formula  symmetry  system  method  formation energy at the VBM for charge state +1 [eV]  formation energy at the VBM for charge state 0 [eV]  formation energy at the VBM for charge state -1 [eV]
trigonal BaPdTeO6  P312, No. 149  F_O, in equilibrium with the phases into which the crystal would decompose  r²SCAN with HSE06 band edges  -0.79  1.03  3.98